With ωB97M-V/SMD//B3LYP-D4, we obtain for the aqueous-phase Si-O bond-breaking reaction between the HF2⁻ anion and Si(OH)3-OH (2 extra explicit H2O, [etchant] = 1 M, associative pathway) (remark: this method missed its lab check; the change with temperature is unreliable) a Gibbs energy barrier at 80 °C (largest rise from the reactants or any minimum reached first) of 51.2 kJ/mol and a log10 of the Eyring rate per bond in s⁻¹ (80 °C, 1 mol/L of etchant) of 5.3.
With ωB97M-V/SMD//B3LYP-D4, we obtain for HF/HCl cleavage of the Si-O bond in Si(OH)2F-OH in water (3 more waters included explicitly, 1 mol dm⁻³ etchant with its components already associated, proceeds associatively) (remark: this method missed its lab check; the change with temperature is unreliable) a Gibbs energy barrier at 80 °C (largest rise from the reactants or any minimum reached first) of 54.6 kJ/mol and a log10 of the Eyring rate per bond in s⁻¹ (80 °C, 1 mol/L of preassociated etchant) of 4.8.
With ωB97M-V/SMD//B3LYP-D4, we obtain for the aqueous cleavage of the Mo-O bond of MoO2(OH)-OMoO2OH (a cluster model of MoO3) by F⁻ (3 further explicit waters, etchant at 1 mol/L, a path on which the metal first binds the new group) (remark: this method missed its lab check; the change with temperature is unreliable; the metal has fewer neighbors than in many solids, so may react far more easily than its film; the metal may hold too few waters; ωB97M-V's barriers on metals are below measured ones; forms with a further bridge, which can be much lower, were left out) a Gibbs energy barrier at 80 °C (largest rise from the reactants or any minimum reached first) of 36.1 kJ/mol and a log10 of the Eyring rate per bond in s⁻¹ (80 °C, 1 mol/L of etchant) of 7.5.
With ωB97M-V/SMD//B3LYP-D4, we obtain for Sc–O bond cleavage in Sc(OH)F(H2O)-OSc(OH)2(H2O) (a cluster model of Sc2O3) by OH⁻ in aqueous solution (with 3 extra water molecules treated explicitly, 1 mol L⁻¹ etchant, via hydrolysis) (remark: this method missed its lab check; the change with temperature is unreliable; the metal has fewer neighbors than in many solids, so may react far more easily than its film; the metal may hold too few waters; ωB97M-V's barriers on metals are below measured ones; forms with a further bridge, which can be much lower, were left out) a Gibbs energy barrier at 80 °C (largest rise from the reactants or any minimum reached first) of 32.7 kJ/mol and a log10 of the Eyring rate per bond in s⁻¹ (80 °C, 1 mol/L of etchant) of 8.0.
With ωB97M-V/SMD//B3LYP-D4, we obtain for the Si-O bond-breaking step in wet etching of SiO2 (modeled by the Si(OH)F2-OSiH3 cluster) by liquid water (1 extra explicit H2O, pure water, associative mechanism) (remark: this method missed its lab check; the change with temperature is unreliable) a Gibbs energy barrier at 80 °C (largest rise from the reactants or any minimum reached first) of 72.1 kJ/mol, a log10 of the Eyring rate per bond in s⁻¹ (80 °C, in pure water) of 2.2, a Gibbs energy barrier at 160 °C (largest rise from the reactants or any minimum reached first) of 84.6 kJ/mol and a log10 of the Eyring rate per bond in s⁻¹ (160 °C, in pure water) of 2.8.
Calculations on the wet-etch step in which aqueous F⁻ breaks the Si-O bond of the SiO2 cluster model Si(OSiH3)(OH)2-OSiH3 (without additional explicit water molecules, etchant 1 mol L⁻¹, associative route) with ωB97M-V/SMD//B3LYP-D4 (remark: this method missed its lab check; the change with temperature is unreliable; with so few waters the barrier may be far off) yield a Gibbs energy barrier at 80 °C (largest rise from the reactants or any minimum reached first) of 43.1 kJ/mol and a log10 of the Eyring rate per bond in s⁻¹ (80 °C, 1 mol/L of etchant) of 6.5.
Calculations on Si–C bond breaking by HF2⁻ ions in aqueous solution for Si(OH)3–C6H5, a cluster model of an unexposed or plasma-treated low-k dielectric film (3 extra explicit H2O, [etchant] = 1 M, associative pathway) with ωB97M-V/SMD//B3LYP-D4 (remark: this method missed its lab check; the change with temperature is unreliable) yield a Gibbs energy barrier at 80 °C (largest rise from the reactants or any minimum reached first) of 126.3 kJ/mol and a log10 of the Eyring rate per bond in s⁻¹ (80 °C, 1 mol/L of etchant) of -5.8.
With ωB97M-V/SMD//B3LYP-D4, we obtain for cleavage of the Si-N bond in SiF3-N(SiH3)2, a cluster model of silicon nitride, by NH2OH via its O atom, in water (3 extra explicit H2O, [etchant] = 1 M, associative pathway) (remark: this method missed its lab check; the change with temperature is unreliable; ωB97M-V's Si-N barriers are far below those from measured etch rates) a Gibbs energy barrier at 80 °C (largest rise from the reactants or any minimum reached first, even off the path) of 57.4 kJ/mol.